First-principles data

With rev-vdW-DF2, we obtain for AlH(N(CH3)2) adsorbed on Al/Cu-terminated η2-CuAl(001) (axes b < c < a) a shortest bond from adsorbate Al to surface Cu of 2.60 Å, a shortest bond from adsorbate Al to surface Al of 2.68 Å, a shortest bond from adsorbate N to surface Al of 1.98 Å, a Al-N bond length within the adsorbate of 1.99 Å, a C-N bond length within the adsorbate of 1.49 Å and a Al-H bond length within the adsorbate of 1.61 Å.